DFT results

Q: What does PBEsol give for bulk diffusion of S in fcc Au (remark: the same calculation in r2SCAN missed its lab check)?
A: The energy barrier for migration of the pair formed by S on an Au site and an Au vacancy is 0.69 eV and the migration barrier of the S interstitial or interstitialcy is 0.35 eV.